Simulation summary

the gas-phase dissociative ionization e⁻ + TiCl(NMe2)2 → Ti(NMe2)2⁺ + Cl + 2 e⁻
functional: B2GP-PLYP-D3(BJ)//ωB97X-D3(BJ)
remark: not checked against measurements
thermochemical threshold at 0 K: 10.83 eV

Ru(0001)-(2×2) with 0.25 ML of O in hcp sites, C atom (bonded to 3 H and C; one of 3 alike) of intact adsorbed tBuCOOH, coverage = 0.99/nm2
functional: r2SCAN ΔSCF on r2SCAN+rVV10 geometries
remark: not checked against measurements
initial-state part of the C 1s shift (relative to C bonded to 3 H and C in gaseous tBuCOOH, after adding the adsorbate-free surface's work function): 1.05 eV

missing N atom near the interface of a Si3N4 film on Si(001), z = 0.3 Å into a-Si3N4 (z = 0 at interface 1), bonding neighbors: 3 Si
functional: hybrid DFT (HSE06)
remark: one site in one model
total spin magnetic moment (q = +1): 0.00 μ_B
nearest Si–Si spacing across the vacancy for q = +1: 3.06 Å

oxygen vacancy in amorphous In–Ga–Zn–O (In:Ga:Zn = 4:1:1), 174-atom supercell, sample 1, EF at the CBM, referenced to ½O2
functional: DFT (r2SCAN)
remark: a learned potential made the glass; not checked against measurements
ΔEf(min) + ΔEm(long-range) for charge state +2: 2.56 eV

gas-phase dissociation PbMe4⁺ → PbMe3 + CH3⁺
functional: ωB97M-V//ωB97X-D3(BJ)
remark: not checked against measurements
dissociation energy D_0: 4.06 eV

indium gallium oxide (amorphous, 1 In per 5 Ga), O atom (bonded to 3 In and 1 Ga; 2.87 Å from the defect) at interstitial H (charge -1; as a hydroxyl; nearest metals Ga at 2.5 Å, In at 2.5 Å, Ga at 2.5 Å, Ga at 2.8 Å and In at 2.9 Å)
functional: LAK on r2SCAN geometries
remark: such values missed their lab check; a learned potential made the glass; metals trap two of the electrons, and in HSE06 such forms are almost never as stable as charge +1
NQCC C_Q for ¹⁷O: 2.67 MHz

hexagonal Sn5Ba (space group P6/mmm), relaxed using the r2SCAN functional
functional: DFT (r2SCAN)
a-axis ρ₀λ figure of merit in the constant-mean-free-path approximation: 9.91 ×10⁻¹⁶ Ω m²
ρλ along the c axis at constant λ: 34.1 ×10⁻¹⁶ Ω m²
ρλ product (constant mean free path, from the direction-averaged conductivity): 13.0 ×10⁻¹⁶ Ω m²

gas-phase dissociative electron attachment e⁻ + Zr(MeCp)2Me(OMe) → Zr(MeCp)2Me + OCH3⁻
functional: r2SCAN-D4//ωB97X-D3(BJ)
remark: not checked against measurements
thermochemical threshold at 0 K: 2.79 eV

bare Mo(110), reaction [CH2O]* + HfCl4 → Cl* + [CH2O]HfCl3* at a full inhibitor layer of trimethoxy(propyl)silane (bound by Si(nPr)(OMe)3 → SiC5H13O2* + CH2O* + ½ H2; 2.0 per nm²), 1.54 nm² cell, gas at 10 Pa
functional: transition-state theory on rev-vdW-DF2//r2SCAN+rVV10
remark: not checked against measurements; the product can fall back, so it assumes a further step that takes 1 s; with estimated vibrations
log₁₀ of the net reaction rate per surface site (s⁻¹) at 150 °C, side reactions ignored: -7.4
log₁₀ of the net reaction rate per surface site (s⁻¹) at 250 °C, side reactions ignored: -7.7
log₁₀ of the net reaction rate per surface site (s⁻¹) at 350 °C, side reactions ignored: -8.6

orthorhombic ZrSi2 (space group Cmcm), (1 1 1) face, outer planes as cut: Zr/Zr/Si/Si2 at depths of 0.0/0.7/0.9/1.7 Å, axes: 3.7 × 14.8 × 3.7 Å
functional: r2SCAN+rVV10//rev-vdW-DF2
remark: not checked against measurements
surface energy (at mid-range chemical potentials): 2.59 J/m²

O3 adsorbed on fluorinated α-Al2O3(0001), with 15.3 bridging F per nm², coverage 0.73 per nm², intact
functional: r2SCAN+rVV10
Q_Bader(adsorbate), net: 0.00 e
vacuum level shift upon adsorption: 0.01 eV

diamond cubic Si (space group Fd-3m), Al(Si)-Zn(Si) complex, charge 0, spin 1/2, about Cs symmetry, nucleus: Al with 3 Si at 2.40 to 2.41 Å and 1 Zn at 2.88 Å, part of the defect, 4.02 Å from the atom with the most spin
functional: hybrid DFT (HSE06)
remark: the cell is far too small for this state; the isotropic part lacks core polarization
principal ²⁷Al hyperfine coupling of smallest magnitude: -2.13 MHz
intermediate-magnitude principal value of the ²⁷Al hyperfine tensor: -8.02 MHz
largest-magnitude principal value of the ²⁷Al hyperfine tensor: -10.7 MHz